Relaxed structures from a DFT study of randomly placed Zr atoms on Si sites in NiSi (Pnma); 3.1 per 100 lattice sites, or 6% of the Si sites

They can include metastable forms, forms that only their symmetry keeps from distorting, and reference structures, such as a clean host or a free molecule. Many lattices were held, and may come from another functional. Learned potentials proposed many of the starting structures, and made any amorphous part.

A periodic cell (96 Ni, 90 Si and 6 Zr atoms), relaxed in PBEsol with the lattice free:
192
Lattice="-0.0364 6.7813 -11.0061 -10.3504 -6.775 -5.5324 -10.3202 6.7815 5.4699" pbc="T T T"
Ni -10.34 -0.865 -14.728
Si -11.908 0.869 -14.277
Si -8.689 2.706 -13.267
Si -13.762 2.579 -13.247
Ni -5.061 4.271 -12.786
Ni -10.338 4.351 -12.759
Ni -10.231 0.931 -12.723
Ni -15.516 4.285 -12.692
Ni -12.758 0.854 -12.06
Ni -7.74 4.365 -12.053
Ni -7.752 1.019 -11.974
Ni -12.973 4.279 -12.005
Si -11.214 -0.884 -11.575
Si -11.302 2.604 -11.537
Si -6.119 2.617 -11.537
Si -11.386 5.945 -11.474
Si -16.689 5.909 -11.411
Si -5.963 5.826 -11.314
Ni -19.105 5.896 -11.101
Si -14.501 0.821 -10.585
Si -9.584 4.149 -10.581
Si -4.135 4.183 -10.574
Si -9.419 -2.593 -10.524
Si -14.685 4.24 -10.464
Si -9.376 0.959 -10.423
Ni -7.846 -0.869 -10.085
Ni -12.939 -0.892 -10.045
Ni -13.021 2.538 -10.03
Ni -7.782 2.748 -9.954
Ni -8.009 5.621 -10.018
Ni -13.064 5.988 -10
Ni -2.496 5.88 -9.922
Ni -10.416 -0.845 -9.372
Ni -10.371 -4.247 -9.277
Ni -15.552 2.434 -9.35
Ni -10.541 2.548 -9.272
Ni -5.232 2.601 -9.31
Ni -10.476 5.918 -9.343
Ni -15.518 6.013 -9.306
Ni -4.929 5.784 -9.208
Zr -17.578 4.379 -9.139
Zr -17.727 7.337 -9.137
Zr -6.79 7.574 -9.136
Ni -15.948 9.17 -9.092
Si -6.87 0.878 -8.853
Si -12.008 -2.57 -8.79
Si -12.072 0.827 -8.804
Si -12.135 4.269 -8.828
Si -11.997 7.613 -8.777
Si -1.571 4.139 -8.74
Si -6.707 4.378 -8.66
Si -8.711 -0.789 -7.907
Si -13.903 9.297 -7.931
Si -8.732 9.258 -7.914
Si -13.835 -0.873 -7.819
Si -13.882 2.547 -7.826
Si -3.485 2.543 -7.826
Si -8.715 5.8 -7.816
Si -13.897 5.975 -7.785
Si -3.315 5.892 -7.69
Zr -8.655 2.662 -7.475
Si -19.128 5.897 -7.404
Ni -10.311 -2.477 -7.291
Ni -10.401 0.755 -7.296
Ni -5.146 0.93 -7.293
Ni -15.515 4.215 -7.334
Ni -10.514 4.386 -7.297
Ni -10.305 7.538 -7.313
Ni -4.927 7.647 -7.294
Ni -10.298 10.986 -7.278
Ni -15.396 0.839 -7.239
Ni -4.999 4.233 -7.17
Ni -15.538 7.615 -7.25
Ni -7.731 7.54 -6.682
Ni -12.867 -2.53 -6.582
Ni -7.707 -2.37 -6.618
Ni -12.917 0.849 -6.584
Ni -12.983 4.256 -6.594
Ni -12.953 7.683 -6.595
Ni -7.667 10.769 -6.57
Ni -12.813 10.972 -6.625
Ni -7.619 0.617 -6.532
Ni -18.064 4.071 -6.542
Ni -2.461 4.144 -6.506
Ni -7.435 4.484 -6.36
Si -16.583 5.911 -6.222
Si -11.274 -4.173 -6.051
Si -16.468 2.495 -6.075
Si -11.31 2.567 -6.136
Si -11.279 9.244 -6.074
Si -11.326 -0.831 -5.997
Si -5.983 -0.825 -5.979
Si -6.09 2.552 -5.974
Si -11.415 5.973 -6.014
Si -5.933 6.093 -6.018
Si -6.075 9.204 -6.029
Si -11.212 12.672 -5.991
Si -9.492 7.494 -5.169
Si -9.53 -5.64 -5.075
Si -14.521 -2.517 -5.077
Si -9.481 -2.37 -5.118
Si -9.38 0.887 -5.084
Si -4.261 0.907 -5.096
Si -14.681 4.259 -5.109
Si -9.374 4.281 -5.115
Si -14.663 7.655 -5.084
Si -9.481 10.653 -5.117
Si -14.591 0.862 -5.025
Si -4.191 4.17 -4.99
Ni -13.018 2.582 -4.558
Ni -7.831 8.919 -4.559
Ni -12.88 -4.19 -4.464
Ni -7.899 -3.885 -4.524
Ni -7.784 -0.877 -4.474
Ni -13.005 -0.807 -4.496
Ni -18.133 2.474 -4.52
Ni -2.595 2.477 -4.45
Ni -7.831 2.566 -4.521
Ni -13.092 5.955 -4.526
Ni -7.739 6.106 -4.515
Ni -12.954 9.263 -4.534
Ni -10.467 2.588 -3.88
Ni -10.461 5.893 -3.87
Ni -15.615 5.96 -3.87
Ni -10.4 -4.065 -3.77
Ni -15.556 -0.884 -3.788
Ni -10.423 -0.741 -3.822
Ni -5.243 2.501 -3.758
Ni -15.572 2.552 -3.836
Ni -5.155 5.911 -3.798
Ni -10.378 9.138 -3.786
Ni -5.251 -0.563 -3.708
Si -12.106 0.916 -3.299
Si -17.165 4.246 -3.337
Si -12.103 4.257 -3.324
Si -6.827 4.315 -3.302
Si -12.046 7.572 -3.258
Si -12.023 -2.449 -3.224
Si -6.813 -2.411 -3.152
Si -17.145 0.863 -3.242
Si -6.873 0.874 -3.163
Si -1.604 0.878 -3.135
Si -6.741 7.584 -3.14
Si -8.714 5.912 -2.415
Si -13.874 -0.847 -2.274
Si -8.701 -0.709 -2.289
Si -18.982 2.636 -2.323
Si -13.93 2.562 -2.272
Si -13.949 5.946 -2.295
Si -3.486 -0.811 -2.245
Si -3.492 2.505 -2.248
Si -8.639 9.11 -2.243
Zr -8.679 2.53 -1.946
Ni -10.492 0.738 -1.792
Ni -15.481 4.224 -1.751
Ni -10.43 4.408 -1.831
Ni -10.21 10.87 -1.751
Ni -15.497 0.759 -1.698
Ni -5.093 4.191 -1.732
Ni -10.307 7.542 -1.749
Ni -5.054 0.889 -1.588
Ni -12.982 0.865 -1.075
Ni -18.01 1.016 -1.074
Ni -12.893 4.287 -1.095
Ni -12.869 7.637 -1.08
Ni -2.488 0.83 -0.954
Ni -7.592 4.568 -1.023
Ni -7.68 7.413 -0.989
Ni -7.436 0.62 -0.841
Si -11.251 2.567 -0.674
Si -16.484 2.549 -0.516
Si -11.209 9.244 -0.479
Si -6.072 2.589 -0.367
Si -5.938 5.949 -0.425
Si -11.31 5.964 -0.449
Si -9.472 4.355 0.329
Si -9.4 0.786 0.353
Si -14.632 0.996 0.528
Si -9.389 7.586 0.484
Si -4.122 0.854 0.652
Ni -8.01 2.711 0.79
Zr -14.615 4.138 0.79
Ni -12.781 2.45 0.932
Ni -12.944 6.111 1.034
Ni -7.733 5.911 1.098
Ni -10.376 2.543 1.595
Ni -10.349 5.94 1.743
Ni -5.001 2.678 1.782
Si -11.976 4.251 2.138
Si -6.795 4.102 2.247
Si -8.577 5.894 3.186
Ni -10.219 7.622 3.79

A periodic cell (96 Ni, 90 Si and 6 Zr atoms), relaxed in PBEsol with the lattice free:
192
Lattice="-0.0048 -0.036 -11.112 -10.2768 -10.1967 -0.0365 -10.2422 10.1613 0.0278" pbc="T T T"
Si -9.438 -6.018 -10.665
Si -4.294 -2.564 -10.661
Si -19.532 0.737 -10.683
Si -4.29 0.703 -10.669
Si -9.313 4.245 -10.665
Si -14.536 4.346 -10.659
Si -9.212 7.513 -10.706
Si -9.505 -2.544 -10.619
Si -9.395 0.873 -10.648
Si -4.161 4.048 -10.618
Si -14.444 1.036 -10.34
Ni -12.865 -4.501 -10.195
Ni -17.963 -0.94 -10.18
Ni -7.905 -4.234 -10.077
Ni -7.871 -0.888 -10.088
Ni -2.612 -0.94 -10.105
Ni -12.972 -0.705 -10.135
Ni -2.628 2.301 -10.11
Ni -7.764 2.52 -10.103
Ni -12.879 2.751 -10.087
Ni -7.642 5.768 -10.057
Ni -7.81 -7.568 -9.991
Ni -12.914 5.942 -10.043
Si -14.218 -2.646 -9.756
Ni -10.29 -7.801 -9.396
Ni -10.433 -4.358 -9.417
Ni -5.277 -4.195 -9.388
Ni -5.262 -0.913 -9.388
Ni -10.454 -0.733 -9.391
Ni -5.213 2.387 -9.421
Ni -10.319 2.587 -9.403
Ni -10.266 5.948 -9.371
Ni -10.234 9.176 -9.409
Ni -15.383 -4.531 -9.333
Si -11.826 -2.562 -9.257
Ni -15.512 2.761 -9.292
Ni -15.428 -0.781 -9.108
Si -17.007 -2.655 -8.992
Si -11.906 -6.212 -8.913
Si -17.009 0.863 -8.893
Si -12.003 1.015 -8.863
Si -6.921 -5.833 -8.769
Si -6.913 -2.559 -8.825
Si -1.584 0.682 -8.824
Si -6.868 0.779 -8.838
Si -6.747 4.097 -8.788
Si -11.871 4.317 -8.779
Si -11.895 7.592 -8.782
Si -3.497 2.378 -7.951
Si -18.774 -0.97 -7.949
Si -3.527 -0.885 -7.907
Si -8.759 -0.833 -7.884
Si -8.623 2.545 -7.881
Si -13.784 2.695 -7.894
Si -8.545 5.86 -7.904
Si -13.792 5.953 -7.861
Si -8.631 -7.699 -7.777
Si -8.809 -4.252 -7.822
Zr -13.251 -4.209 -7.554
Ni -15.403 -2.723 -7.475
Ni -10.148 -9.578 -7.372
Ni -10.421 -2.469 -7.373
Zr -13.336 -1.074 -7.439
Ni -10.243 -6.122 -7.291
Ni -5.175 -2.533 -7.333
Ni -5.148 0.774 -7.32
Ni -15.319 1.002 -7.306
Ni -10.255 0.986 -7.322
Ni -5.053 3.969 -7.314
Ni -15.396 4.344 -7.284
Ni -10.175 4.287 -7.302
Ni -10.166 7.597 -7.317
Ni -17.857 -2.689 -6.759
Ni -12.665 -6.464 -6.591
Ni -7.709 -5.889 -6.589
Ni -2.575 -2.553 -6.631
Ni -7.783 -2.523 -6.649
Ni -17.81 0.734 -6.64
Ni -7.72 0.814 -6.617
Ni -2.533 0.777 -6.626
Ni -12.753 1.219 -6.56
Ni -7.627 4.176 -6.612
Ni -12.769 4.286 -6.597
Si -16.175 -0.94 -6.309
Si -5.928 5.779 -6.186
Si -11.061 -4.445 -6.068
Si -6.156 -4.186 -6.059
Si -6.15 -0.878 -6.053
Si -16.312 2.606 -6.063
Si -11.057 -7.975 -6.034
Si -0.955 -0.932 -6.047
Si -11.14 -0.523 -5.956
Si -6.097 2.439 -6.018
Si -11.106 2.687 -5.973
Si -11.174 5.958 -6.045
Ni -11.941 -2.533 -5.451
Si -14.206 -2.808 -5.375
Si -9.454 -2.505 -5.161
Si -4.169 4.047 -5.153
Si -4.299 -2.552 -5.141
Si -19.402 0.582 -5.078
Si -4.268 0.757 -5.119
Si -14.484 0.922 -5.094
Si -9.281 4.292 -5.083
Si -14.485 4.353 -5.135
Si -9.295 7.58 -5.149
Si -9.347 0.894 -5.016
Zr -9.47 -6.037 -4.657
Ni -17.885 -1.17 -4.716
Ni -12.863 -4.611 -4.559
Ni -2.695 -0.929 -4.557
Ni -17.939 2.44 -4.58
Ni -7.634 5.922 -4.61
Ni -7.796 -4.08 -4.531
Ni -7.833 -0.877 -4.521
Ni -12.902 -0.576 -4.462
Ni -2.615 2.3 -4.484
Ni -7.757 2.538 -4.492
Ni -12.836 2.708 -4.487
Ni -12.889 5.972 -4.538
Ni -15.29 -1.269 -4.161
Ni -15.364 -4.354 -4.022
Ni -15.345 2.718 -3.86
Ni -10.3 5.956 -3.859
Ni -10.375 -8.176 -3.817
Ni -5.254 -4.197 -3.849
Ni -10.518 -3.927 -3.788
Ni -5.251 -0.892 -3.836
Ni -10.377 -0.841 -3.799
Ni -5.206 2.438 -3.829
Ni -10.28 2.645 -3.796
Ni -10.357 9.244 -3.819
Si -6.857 -5.929 -3.385
Zr -16.716 0.642 -3.354
Si -16.96 -2.649 -3.295
Si -6.843 0.804 -3.262
Si -6.695 4.238 -3.312
Si -11.95 -6.216 -3.249
Si -6.862 -2.512 -3.205
Si -1.779 0.628 -3.176
Si -11.914 1 -3.211
Si -11.899 4.345 -3.229
Si -11.951 7.603 -3.242
Si -12.139 -2.416 -3.149
Si -13.639 -4.422 -2.368
Si -13.908 -0.648 -2.4
Si -8.561 5.931 -2.431
Si -8.606 -7.835 -2.349
Si -8.782 -4.21 -2.339
Si -3.584 -0.928 -2.301
Si -8.697 -0.837 -2.279
Si -3.519 2.424 -2.3
Si -8.597 2.623 -2.266
Si -13.68 2.708 -2.323
Si -13.811 5.946 -2.333
Ni -15.216 -2.896 -1.992
Zr -18.839 -0.961 -1.982
Ni -10.207 -6.108 -1.818
Ni -5.039 4.18 -1.755
Ni -15.436 4.283 -1.754
Ni -10.299 7.418 -1.757
Ni -10.371 -9.381 -1.709
Ni -5.172 -2.567 -1.733
Ni -10.343 -2.47 -1.695
Ni -5.156 0.784 -1.743
Ni -10.231 0.936 -1.73
Ni -10.187 4.34 -1.749
Ni -15.187 1.263 -1.47
Ni -12.763 -6.118 -1.083
Ni -7.773 -5.934 -1.122
Ni -7.703 0.861 -1.058
Ni -7.586 4.339 -1.078
Ni -7.779 -2.561 -1.04
Ni -12.963 -2.444 -1.012
Ni -2.599 0.727 -1.03
Ni -12.793 0.996 -1.007
Ni -12.801 4.368 -1.029
Ni -7.422 7.221 -0.988
Ni -12.839 7.562 -1.026
Ni -17.656 0.986 -0.861
Si -11.258 -4.3 -0.631
Si -11.196 -7.738 -0.466
Si -6.201 -4.239 -0.487
Zr -15.739 -1.038 -0.475
Si -6.169 -0.88 -0.484
Si -11.286 -0.754 -0.52
Si -6.081 2.533 -0.522
Si -11.191 2.66 -0.502
Si -11.158 9.195 -0.51
Si -16.041 -4.328 -0.404
Si -11.194 5.915 -0.384
Si -16.358 2.761 -0.331

A periodic cell (96 Ni, 90 Si and 6 Zr atoms), relaxed in PBEsol with the lattice free:
192
Lattice="5.1864 0.0021 -10.9953 10.4313 6.7434 5.5229 5.2143 -13.4975 0.0148" pbc="T T T"
Si 6.069 -2.484 -10.496
Ni 7.642 -4.149 -9.953
Ni 7.779 -0.866 -10.009
Ni 7.738 -7.573 -9.93
Ni 10.293 -11.217 -9.224
Ni 10.183 -7.28 -9.178
Ni 10.366 -4.212 -9.244
Ni 5.108 -0.816 -9.209
Si 8.752 -9.273 -8.727
Si 8.619 -5.766 -8.683
Si 8.715 -2.525 -8.71
Si 8.714 0.745 -8.717
Si 12.07 -7.485 -7.863
Si 12.05 -0.856 -7.875
Si 12.052 -11.001 -7.752
Si 6.808 -4.209 -7.756
Si 6.859 -0.893 -7.781
Si 6.911 -7.631 -7.709
Si 12.111 -4.18 -7.731
Zr 12.08 2.526 -7.393
Ni 10.534 -9.211 -7.324
Ni 15.464 -9.146 -7.283
Ni 10.449 -5.785 -7.174
Ni 5.227 -2.565 -7.213
Ni 10.445 -2.531 -7.232
Ni 10.349 0.652 -7.243
Ni 5.283 0.784 -7.158
Ni 15.708 -5.929 -7.141
Ni 13.009 -9.225 -6.596
Ni 7.977 -9.302 -6.516
Ni 7.865 -5.873 -6.533
Ni 13.063 -5.879 -6.484
Ni 7.81 -2.562 -6.498
Ni 13.076 -2.429 -6.548
Ni 13.191 0.498 -6.459
Ni 7.814 0.772 -6.533
Ni 8.07 -12.415 -6.419
Ni 13.23 4.442 -6.418
Si 9.441 2.517 -6.154
Si 9.67 -10.871 -5.999
Si 9.56 -7.55 -6.032
Si 14.701 -4.202 -5.964
Si 4.267 -0.898 -5.976
Si 14.705 2.513 -5.984
Si 14.628 -7.561 -5.928
Si 9.478 -4.169 -5.935
Si 14.815 -0.957 -5.877
Si 9.411 -0.918 -5.923
Si 14.739 5.969 -5.839
Si 6.146 -5.957 -5.052
Si 11.34 -2.472 -5.057
Si 11.359 0.739 -5.086
Si 11.341 4.265 -5.078
Si 11.402 -9.24 -5.005
Si 11.381 -5.841 -4.957
Si 6.121 -2.548 -4.971
Si 16.616 -2.546 -5.008
Si 6.141 0.75 -4.968
Si 16.561 -5.945 -4.893
Si 16.508 0.839 -4.944
Zr 6.165 -9.215 -4.632
Ni 7.778 2.476 -4.591
Ni 12.926 2.461 -4.581
Ni 7.93 -10.998 -4.455
Ni 7.93 -7.397 -4.503
Ni 7.745 -4.267 -4.495
Ni 18.204 -4.207 -4.453
Ni 12.981 -4.069 -4.503
Ni 12.935 -7.579 -4.435
Ni 18.158 -7.584 -4.365
Ni 7.74 -0.884 -4.411
Ni 13.005 -0.923 -4.401
Ni 10.36 2.479 -3.888
Ni 10.401 -10.97 -3.836
Ni 10.392 -7.56 -3.789
Ni 5.137 -4.285 -3.802
Ni 15.587 -4.182 -3.755
Ni 10.382 -4.123 -3.772
Ni 5.059 -0.904 -3.753
Ni 15.522 2.543 -3.765
Ni 15.439 -7.632 -3.732
Ni 4.962 -7.301 -3.65
Ni 10.354 -0.857 -3.74
Ni 15.622 -0.89 -3.706
Si 13.931 -9.394 -3.297
Si 8.751 -9.21 -3.326
Si 13.881 -5.802 -3.291
Si 3.443 -2.554 -3.273
Si 3.502 0.793 -3.263
Si 8.809 -5.82 -3.192
Si 8.741 -2.579 -3.2
Si 13.947 0.816 -3.236
Si 8.753 0.855 -3.243
Si 13.92 4.154 -3.237
Si 19.103 -5.911 -3.129
Si 13.99 -2.516 -3.129
Si 1.639 -0.841 -2.358
Si 6.867 2.469 -2.4
Si 12.054 2.506 -2.375
Si 6.847 -10.962 -2.282
Si 6.819 -7.478 -2.27
Si 6.87 -4.153 -2.322
Si 12.1 -4.133 -2.312
Si 17.285 -4.212 -2.211
Si 12.098 -0.86 -2.228
Zr 12.178 -7.659 -1.926
Zr 17.297 -7.592 -1.899
Zr 6.874 -0.862 -1.906
Ni 10.366 -9.469 -1.757
Ni 5.293 -9.239 -1.764
Ni 15.53 -5.768 -1.756
Ni 5.08 -2.719 -1.762
Ni 5.133 1.002 -1.757
Ni 10.37 4.031 -1.762
Ni 10.484 -5.759 -1.741
Ni 5.213 -5.714 -1.68
Ni 10.493 -2.539 -1.677
Ni 10.497 0.825 -1.714
Ni 15.684 0.808 -1.742
Ni 15.699 -2.495 -1.633
Ni 7.869 -9.213 -1.086
Ni 7.866 -5.789 -1.055
Ni 2.611 0.814 -1.083
Ni 13.127 -5.603 -0.977
Ni 2.569 -2.499 -1.048
Ni 13.088 -2.544 -0.95
Ni 13.058 0.894 -1.03
Ni 7.988 1.12 -0.958
Ni 7.939 3.806 -0.977
Ni 13.18 3.901 -0.971
Ni 8.036 -2.788 -0.92
Si 9.555 -7.578 -0.626
Si 14.729 -7.613 -0.585
Si 4.273 -0.863 -0.603
Si 4.279 -7.471 -0.499
Si 9.51 -0.848 -0.464
Si 9.375 -10.967 -0.42
Si 4.163 -4.201 -0.368
Si 14.741 -4.142 -0.355
Si 14.651 -0.791 -0.432
Si 14.773 2.42 -0.415
Si 9.605 -4.261 -0.331
Si 9.643 2.467 -0.306
Si 6.144 -12.717 0.443
Si 16.61 -5.815 0.392
Si 6.173 -2.613 0.402
Si 11.352 4.184 0.437
Si 11.38 -9.38 0.472
Si 6.157 -5.88 0.457
Si 11.414 -5.892 0.47
Si 11.375 -2.535 0.538
Si 11.35 0.823 0.523
Si 6.177 0.884 0.465
Zr 6.098 -9.201 0.765
Ni 12.98 -7.639 0.901
Ni 7.745 -0.884 0.927
Ni 12.921 5.889 0.938
Ni 7.945 -7.392 0.951
Ni 7.752 -11.141 1.053
Ni 7.807 -4.293 1.102
Ni 12.974 -4.193 1.143
Ni 12.942 -0.805 1.086
Ni 12.943 2.486 1.075
Ni 7.801 2.513 1.169
Ni 10.425 -7.593 1.647
Ni 5.175 -0.899 1.631
Ni 15.583 -7.548 1.651
Ni 5.092 2.495 1.724
Ni 15.444 -4.477 1.844
Ni 10.451 -4.251 1.811
Ni 10.376 -0.865 1.756
Ni 10.356 2.536 1.825
Si 8.677 -9.253 2.121
Si 13.856 -6.032 2.317
Si 8.783 -2.55 2.261
Si 13.97 -2.498 2.317
Si 8.765 0.762 2.298
Si 8.78 4.285 2.285
Si 8.841 -5.889 2.364
Si 13.82 0.934 2.417
Si 12.067 -7.68 3.199
Si 12.17 -4.226 3.335
Si 12.098 -0.874 3.287
Si 12.05 2.526 3.307
Ni 15.671 -6.007 3.793
Ni 10.514 -2.576 3.778
Ni 10.491 0.792 3.826
Ni 10.49 4.281 3.813
Ni 13.056 -5.999 4.518
Ni 13.189 -2.507 4.535
Ni 13.028 0.837 4.574
Si 14.718 -4.288 4.989
